wet-etch step in which aqueous OH⁻ breaks the Si-Ge bond of the SiGe cluster model Si(GeH3)3-GeH3, with 3 extra explicit water molecules and 1 M etchant, via an associative route by ωB97M-V/SMD//B3LYP-D4 (remark: this method missed its lab check; no saddle was found, so a constrained structure stands in for it) → ΔG_TS2 relative to the free reactants (Si-Ge breaking, T = 25 °C) 48.3 kJ mol⁻¹
wurtzite Al0.67Sc0.33N with Be on 18.8% of the cation sites and compensating vacancies on 6.25% of the N sites, stress-free, one quasi-random Al23Sc16Be9N45 cell, single domain by GGA-PBEsol (remark: the same calculation in r2SCAN+rVV10 missed its lab check) → d33 41.6 pm/V, d31 -14.5 pm/V, d15 -0.8 pm/V, effective piezoelectric coefficient d33,f of a clamped film along c 19.51 pm/V
gas-phase reaction Al2I6 → 2 AlI3 by ωB97M(2)//PBE0-D3(BJ) (remark: not checked against measurements) → ΔH_diss(298 K) 101.2 kJ mol⁻¹
zinc-blende AlAs (F-43m), La incorporated on the Al sublattice by HSE → highest stable charge state 1 e, lower limit of the stable charge states 0.00 e
(Zn, Mo)-codoped w-AlN with Zn on 6.25% and Mo on 2.08% of cation sites, zero external stress, single Al44Zn3MoN48 SQS cell, concerted ferroelectric switching via layered hexagonal geometry by GGA-PBEsol (remark: the same calculation in r2SCAN+rVV10 missed its lab check; real films switch at far lower fields) → intrinsic switching field from the maximum slope of the energy path, forward 24.0 MV/cm, intrinsic coercive field from the maximum slope of the switching path, backward 24.9 MV/cm
O vacancy with added H near the amorphous Al2O3/amorphous InGa3Zn2O8 interface, 1.1 Å deep in a-InGa3Zn2O8, measured from interface 1 by r²SCAN (remark: one site in one model; shallow levels aren't counted; the passivant doesn't stay bonded at the defect; includes a wider rearrangement of the stack) → charge state stable throughout the band gap of amorphous InGa3Zn2O8 3 e
gas-phase dissociative electron attachment e⁻ + SiH2(OEt) → SiH2⁻ + OEt by ωB97M-V//ωB97X-D3(BJ) (remark: not checked against measurements; a structure keeps a stray imaginary mode) → thermochemical threshold Eth(0 K) 2.57 eV
bare Mo(110), reaction SiMe2(nBu)(NMe2) → SiMe2(nBu)* + NMe2* (SiMe2(nBu)(NMe2) = butyl(dimethylamino)dimethylsilane), 1.12 nm² cell, gas at 10 Pa by transition-state theory on rev-vdW-DF2//r2SCAN+rVV10 (remark: this method missed its lab check on sticking probabilities; crowded by its periodic images; with estimated vibrations) → log10 of the forward rate constant from the adsorbed state (s⁻¹) at 250 °C 7.5